{"formula": "tetragonal Y2PN2", "sg": "I4/mmm", "xc": "MACE-MPA-0 (machine-learned potential)", "formation energy [eV per atom]": -0.61}